| Compound | Symmetry | System | Functional | Remark | Result |
|---|---|---|---|---|---|
| Ga6Se5Te | P3m1, no. 156 | - | TPSSh | - | calculated widest gap near the Fermi level 1.440 eV; calculated gap between filled and empty levels 1.440 eV |
| Co2Ga5La (010) surface | Immm, no. 71 | t_film = 17.1 Å | r²SCAN | - | surface energy 1.36 J/m² |
| Cr2GaC MAX phase | P63/mmc | Ag substituting for Ga, 1 in 8 | PBEsol | - | density of states within about 0.4 eV of the Fermi level 0.861 states/eV per atom |
| Hf4SSe3Te4 | Pm, no. 6 | neutral Hf vacancy defect (site 1 of 4), calculated in a cell of 24 atoms | rVV10 | - | density of states within about 0.4 eV of the Fermi level 0.192 states/eV per atom |
| Cd2Zn25 | Cm, no. 8 | far configuration | r²SCAN | doubtful: the cells may differ in a second way, such as a distortion that only some of them made, so their differences needn't come from the stated change | density of states within about 0.4 eV of the Fermi level 0.205 states/eV per atom; interaction energy of the pair (negative for attraction) -0.050 eV |
| MgPd5Ag4 | P4/mmm | (101) surface, 9.3 Å film | r²SCAN | - | mean distance to the nearest neighbour 2.723 Å; distance between the film's outermost nuclei 8.651 Å; shortest distance between two atoms 2.646 Å |
| La2PdZn (110) surface | P2_1/m, no. 11 | t_film = 10.6 Å | r²SCAN | - | work function 3.78 eV |
| SiSn | P4322 | (001) surface, 5.9 Å film, hydrogen-capped | GW (G₀W₀@r2SCAN) | - | calculated smallest direct gap 3.172 eV |
| NiScZn4 | Pmma, no. 51 | Sc-site Mn, site fraction 1/4 | PBEsol | - | substitution energy 2.27 eV |
| CoPt | P-3m1, no. 164 | - | PBEsol+DMFT | - | largest lasting moment of a d shell in the paramagnet 1.223 μB; largest instantaneous moment of a d shell 1.771 μB; mass enhancement of the quasiparticles 2.638 |
| Co7Cu3 | P3m1, no. 156 | Co-site Ni (site 7 of 7), 14.3% Ni doping | LDA | - | density of states within about 0.4 eV of the Fermi level 0.923 states/eV per atom; spin polarisation near the Fermi level -50.81 %; net spin moment of the cell 9.868 μB; largest spin moment on one atom 1.591 μB |
| AuK2Na3O4 | C2/m, no. 12 | neutral Na vacancy defect (site 1 of 2), calculated in a cell of 30 atoms | HSE06 | - | calculated widest gap near the Fermi level 2.669 eV; calculated gap between filled and empty levels 0.028 eV; net spin moment of the cell 1 μB; largest spin moment on one atom 0.169 μB |
| ThOsSi3 | I4mm | - | r²SCAN | - | lattice constant a 4.242 Å; lattice constant c 9.951 Å |
| CuMo2Ru (110) surface | P4mm, no. 99 | t_film = 4.5 Å | r²SCAN | - | work function 4.61 eV |
| C7Si6Sn | R3, no. 146 | neutral interstitial C, calculated in a cell of 28 atoms | HSE06 | - | calculated widest gap near the Fermi level 1.026 eV; calculated gap between filled and empty levels 0.795 eV; net spin moment of the cell 2 μB; largest spin moment on one atom 0.305 μB |
| wurtzite-stannite CdCu2Se4Si | - | Cd-site Ru, site fraction 1/4 | HSE06 | - | calculated widest gap near the Fermi level 1.095 eV; calculated gap between filled and empty levels 1.095 eV |